{"formula": "silicon carbide (SiC)", "sg": "F-43m, cubic", "case": "four-layer hexagonal inclusion on (111), both faces together", "xc": "HSE06 on r2SCAN geometries", "remark": "not checked against measurements", "fault energy [mJ/m²]": 32.6}